First-principles data

| Compound | Case | Functional | Remark | Result |
|---|---|---|---|---|
| 180° domain wall on the (31-40) plane in wurtzite CdS | kinked IDB*, kink spacing 3½ cells, migrating by kink motion | r²SCAN+rVV10 | this method missed its lab check | interfacial expansion normal to the DW 12 pm |
| theta-Al₂O₃ | diffusion of interstitial copper, path: the lowest for long-range travel along one line, charge +1 | HSE06 | not checked against measurements | activation barrier for hopping 0.03 eV; migration volume (positive if pressure raises the barrier) -0.4 Å³; dE_m/dε for in-plane biaxial strain, (001) plane (ε > 0 in tension) 6 meV/%; change in migration barrier per unit tensile strain, uniaxial stress along [100] -1 meV/% |
| near-interfacial V_O defect with one F atom added, a-Al₂O₃ on a-InGaZnO₄ | 0.4 Å into the a-Al₂O₃ from interface 2 | r2SCAN | one site in one model; includes a wider rearrangement of the stack; an unsure charge correction; a lower structure may be missing; not checked against measurements | F binding energy with E_F at the valence band edge of a-InGaZnO₄ (free-atom reference, positive = bound) 3.60 eV; E_bind of F (isolated-atom reference, positive = stable against loss of the atom), E_F at mid-gap of amorphous InGaZnO₄ 4.36 eV; energy released on binding a free F atom, with the Fermi level at the conduction-band minimum of amorphous InGaZnO₄ 5.11 eV |
| single Sb atom on suspended monolayer h-BN with a six-atom nanopore (one ring missing), 6 rim atoms each saturated by one H | - | rev-vdW-DF2 on r²SCAN+rVV10 geometries | the same calculation in r2SCAN+rVV10 missed its lab check; a lower state that displaces an atom of the sheet isn't counted | binding strength at the deepest site, measured from the isolated atom (positive if bound) 0.20 eV; energy relative to an adatom on the pristine sheet at its deepest site -0.03 eV |
| gas-phase reaction RuBr3 + SiH4 → RuHBr2 + SiH3Br | - | PBE0-D3(BJ) | not checked against measurements; oxidative addition wasn't searched | one-step enthalpic barrier at 298 K, measured from the isolated reactants -11.4 kJ mol⁻¹; activation entropy at 298 K and 1 bar for a single step, relative to separated reactants -146 J/(mol K) |
| decomposition of surface-bound Ir(cyclo-CCH₂CH₂CHCHCH₂CH₂CH) to adsorbed Ir and adsorbed cyclo-CCH₂CH₂CHCHCH₂CH₂CH on iridium (211) | - | r²SCAN+rVV10//rev-vdW-DF2 | this method puts whole depositions too far uphill | energy change of the surface reaction, each species adsorbed on its own 0.26 eV |
| amorphous InGaZnO_x (In/Ga/Zn molar ratio 10/1/1) | O atom (bonded to 4 In; 4.00 Å from the defect) at interstitial H (charge -1; as H on metal; nearest metals In at 2.0 Å, In at 2.0 Å, In at 2.5 Å, In at 3.0 Å and Zn at 3.1 Å) | HSE06 on r²SCAN geometries | such values missed their lab check; a learned potential made the glass; usually not the lowest form at this charge | ¹⁷O quadrupolar coupling constant C_Q 4.21 MHz |
| V_O defect in the interface region of a-HfO₂ on a-InGaZn₄O₇ | 1.0 Å into the amorphous HfO2 from interface 1, total charge 0, reaction: the O vacancy + H2 → 2 H on its cations | r²SCAN + harmonic transition-state theory | one path at one site in one model; only H's modes are counted; no tunnelling; not checked against measurements | ratio of forward rate constants for H and D, k_f(H)/k_f(D), at 125 °C 1.8; ratio of forward rate constants for H and D, k_f(H)/k_f(D), at 400 °C 1.8; reverse H/D kinetic isotope effect at 125 °C 1.3; reverse H/D kinetic isotope effect at 400 °C 1.3 |
| CH₃CCHC* → CH₃C* + CHC* on Ni/Si-terminated NiSi(111) | - | harmonic transition-state theory on rev-vdW-DF2 | this method missed its lab check on barriers | log10 of the forward rate constant in s⁻¹ at 200 °C -7.8; log10 of the forward rate constant in s⁻¹ at 300 °C -4.1; log10 of the forward rate constant in s⁻¹ at 400 °C -1.6; log10 of the backward rate constant in site⁻¹ s⁻¹ at 300 °C and unit coverages 1.9 |
| Cl-terminated Si(110) | neutral As atom on Si's site, cell cross-section 1.25 nm² parallel to the surface | rev-vdW-DF2//r²SCAN+rVV10 | r2SCAN+rVV10 missed its lab check; includes the strain of a crowded layer | surface segregation energy from the 6th atomic layer, negative if favorable 0.25 eV; ΔE_seg from layer 6 to layer 2, negative when the atom prefers layer 2 0.03 eV; 6th-to-3rd-layer segregation energy, negative when segregation is favoured 0.04 eV; segregation energy from layer 6 to layer 4, negative if favorable 0.00 eV; segregation energy from the sixth atomic layer to the top atomic layer, with that site's Cl gone to the gas as ½ Cl2 (negative if favourable) 0.10 eV |
| otherwise H-terminated Si(110) | band of the bend of SiH bonded to three Si (mixed with the bend of SiH bonded to Ge and two Si; 4 modes per cell) at the reacting site after the step Cl* + H* → HCl(g) (at two bonded surface atoms (Si-Cl and Ge-H)), cell covering 1.3 square nanometres | PBEsol | not checked against measurements; the product may have lower forms | IR intensity per cell from the dynamic dipole normal to the surface 2.5 km/mol |
| P at the Σ9 (221)[1-10] symmetric tilt grain boundary in fcc Rh | substituting on the most compressed Rh site, one solute atom per 0.87 nm² | r2SCAN | this method missed its lab check | segregation energy relative to a substitutional site in bulk Rh (negative = favorable segregation) -0.09 eV |